According to HSE06 on r2SCAN geometries, an O atom (bonded to 4 In; to 3 In and 1 Ga without the defect; 3.07 Å from the defect) at an O vacancy holding one H (charge -1; as H on metal; the missing O was bonded to 4 In; nearest metals Ga at 1.6 Å, In at 2.2 Å, In at 2.3 Å, In at 2.6 Å and In at 3.7 Å) in a-InGaO (In:Ga = 3:1) (remark: such values missed their lab check; a learned potential made the glass; it may ionize in a larger cell; metals trap two of the electrons, and in HSE06 such forms are almost never as stable as charge +1; the sign means little, as η is near 1) has a ¹⁷O quadrupolar coupling constant C_Q of -3.11 MHz.

According to ωB97M-V//ωB97X-D3(BJ), the gas-phase abstraction CrO2Cl2 + H → CrO2Cl + HCl (remark: this method missed its lab check on activation energies) has an enthalpic barrier at 298 K from infinitely separated reactants along the doublet reaction path of 21.4 kJ/mol.

According to ωB97M-V without VV10//ωB97X-D3(BJ), gaseous In(OMe) (name: methoxoindium) (remark: not checked against measurements) has a rotationally averaged electronic polarisability in the static limit of 9.33 Å³.

At the r2SCAN+rVV10 level, the reaction Zn(THF)2* + 2 F* → Zn vacancy + ZnF2(THF)2(g) at a top Zn atom (originally bonded to 4 F and 1 O) on fluorinated (10-10) facet of wurtzite-phase ZnO carrying 11.9 F per square nanometre (surface unit cell of 1.34 nm²) (remark: not checked against measurements; the surface is metastable, as it has a lower form) shows an etch product desorption energy of 3.37 eV.